Simulation summary

formula, symmetry, case, theory, remark, result, measured
NbZn2, Immm, on the lattice of NbPd2, HSE03, without LO-TO splitting, highest Γ-point phonon frequency 221 cm^-1, -
cubic Cu2In, "Fd-3m, no. 227", -, PBEsol, -, EPC constant λ 0.257; electronic MFP λe (T = 300 K) 18.65 nm, -
rhombohedral ordered Mg0.4Cd0.6S0.2Te0.8, "R3m, no. 160", -, DSH, -, calculated electronic band gap 2.19 eV, -
Pb2ZnI6, P-31m, -, r²SCAN+D3(BJ), without LO-TO splitting, highest Γ-point phonon frequency 126 cm^-1, -
rhombohedral AgFe2IO6, "R3, no. 146", -, HISS, without LO-TO splitting, highest Γ-point phonon frequency 761 cm^-1, -
tetragonal Cu3AsSe4, "I-42m, no. 121", -, HSE06, doubtful, calculated lowest direct bandgap 0.402 eV, band gap 0.88 eV (298 K)
Ga2Al3P2Sb3, R3m, at 3 GPa, PBEsol, without LO-TO splitting, highest Γ-point phonon frequency 388 cm^-1, -
trigonal V3S2Se4, "P-3m1, no. 164", -, PBEsol+DMFT, -, largest long-lived d-shell local moment in the paramagnetic state 0.611 Bohr magnetons; largest instantaneous d-electron local moment 1.923 Bohr magnetons; quasiparticle mass enhancement factor m*/mb 1.585, -